Simulation summary

We ran DFT (PBEsol) on Ga2ScIn3N6 in No. 5 and found that its electron band mass is 0.14 m_e.

When Ca2GaVO6 in No. 14 (at the lattice parameters of Ca2InVO6) is calculated with DFT (PBE) (remark: doubtful), the electron band mass is 0.84 m_e.

When Sr3HfSnO7 in No. 107 is calculated with DFT (PBEsol), the electron band mass is 0.43 m_e.

We ran rev-vdW-DF2 on ordered GeS0.25Se0.75 in No. 6 and found that its electron band mass is 0.25 m_e.

When MgCd2SnO4 in Amm2 (+2% uniaxial strain along [010], other dimensions held) is calculated with optB86b-vdW, the electron band mass is 0.39 m_e.

We ran r2SCAN meta-GGA on LuAlGa2O6 in No. 8 and found that its electron band mass is 0.35 m_e.

When Mo2SSe2Te in No. 156 ((0001)-plane biaxial strain: +1.5%) is calculated with rev-vdW-DF2, the electron band mass is 0.65 m_e.

When ordered ZnS0.75Te0.25 in No. 8 ((001)-plane biaxial strain: -1%) is calculated with r2SCAN meta-GGA, the electron band mass is 0.19 m_e.

We ran r2SCAN meta-GGA on Ga2Al2PAs3 in No. 8 and found that its electron band mass is 0.12 m_e.

We ran DFT (PBE) on Hg2ZnTe3 in C2 (+2% biaxial strain in the (001) plane, other dimensions held) (remark: doubtful) and found that its electron band mass is 0.37 m_e.

When MgCdGeSiO6 in No. 146 is calculated with r2SCAN+rVV10, the electron band mass is 0.32 m_e.

We ran TPSS on InSbS3 in No. 12 and found that its electron band mass is 0.37 m_e.